{"formula": "SiO2/4H-SiC (polar faces)", "case": "Si atom (bonded to 1 F at 1.57 Å and 3 O at 1.60 to 1.62 Å; bonded to the added F; 3.7 Å into the amorphous SiO2 from the interface at the Si face (0001) of 4H-SiC) at an O dangling bond (backed by one Si) with F in place of the O (charge 0; 3.3 Å into the amorphous SiO2 from the interface at the Si face (0001) of 4H-SiC) in a stack", "xc": "HSE06 ΔSCF", "remark": "atoms' shifts narrowly missed their lab check; one small model of the interface; the frozen core made Si's shifts 12% too large in test molecules", "Si 2p BE shift vs. the same atom without the defect [eV]": 0.74}
{"formula": "the gas-phase dissociative electron attachment e⁻ + GaMe(SH) → Ga(SH)⁻ + CH3", "xc": "r2SCAN-D4//ωB97X-D3(BJ)", "remark": "not checked against measurements", "thermodynamic threshold (T = 0 K) [eV]": 0.75}
{"formula": "gas-phase reaction InMe2(OiPr) + H2O → InMe2(OH) + iPrOH", "xc": "ωB97M-V//PBE0-D3(BJ)", "remark": "not checked against measurements", "enthalpy change of the reaction at 298 K [kJ/mol]": 1.6, "ΔG (298 K, 1 bar) [kJ/mol]": -6, "ΔG (500 K, 1 bar) [kJ/mol]": -13, "ΔG (700 K, 1 bar) [kJ/mol]": -21}
{"formula": "amorphous SiO2 with 4.1 OH/nm²", "case": "reaction O-H* + Mo(PhEt)2 → O-Mo(PhEt)(PhEt·H)* (Mo(PhEt)2 = bis(ethylbenzene)molybdenum) at a full inhibitor layer of acetic acid (bound by AcOH + OH* → C2H3O2* + H2O; 3.4 per nm²), 1.45 nm² cell, gas at 10 Pa", "xc": "transition-state theory on HSE06-D3(BJ)//r2SCAN+rVV10", "remark": "not checked against measurements; a spectator ligand has slipped on or left its metal; one patch of a glass that a learned potential made; the slab has a lower form; with estimated vibrations", "log10 of the first-order rate constant for reaction of the adsorbed species, in s⁻¹, at 250 °C": -10.2}
{"formula": "beta-Si3N4", "sg": "P63/m", "case": "Mg on Si's site, in its lowest form at each charge", "xc": "HSE06 hybrid DFT", "remark": "not checked against measurements", "(0/-) CTL above the VBM [eV]": 0.54, "pressure coefficient of ε(0/-1) − EV [meV/GPa]": -2, "pressure dependence of the (0/-1) level depth below EC, d(EC − ET)/dP [meV/GPa]": 16}
{"formula": "Mo(322) surface", "sg": "Im-3m", "case": "unreconstructed, vicinal to (211)", "xc": "RPBE on rescaled PBEsol geometries", "remark": "not checked against measurements", "E_surf [J/m2]": 2.8, "experimental value": "Mo (Im-3m): mean surface energy 1.96 J/m² (solid at melting point)"}
{"formula": "the aqueous cleavage of the Si-Cl bond of SiH3-Cl by water", "case": "3 further explicit waters, in pure water, associative path", "xc": "DLPNO-CCSD(T)/CBS//B3LYP-D4 plus ωB97M-V/SMD solvation", "remark": "this method missed its lab check; the change with temperature is unreliable", "lg(k/s⁻¹) per bond from Eyring theory in pure H2O at 80 °C": 6.8, "lg(k/s⁻¹) per bond from Eyring theory in pure H2O at 160 °C": 6.7}
{"formula": "transition state of the gas-phase protolysis CoCp2 + HI → CoCpI + CpH", "case": "quartet path", "xc": "ωB97X-D3(BJ)", "length of the Co-C bond being cleaved [angstrom]": 2.18, "Co–C Mayer BO (bond being broken)": 1.25, "length of the H-I bond being cleaved [angstrom]": 1.66, "H–I Mayer BO (bond being broken)": 0.81, "length of the forming Co–I bond [angstrom]": 3.19, "MBO of the forming Co–I bond": 0.22}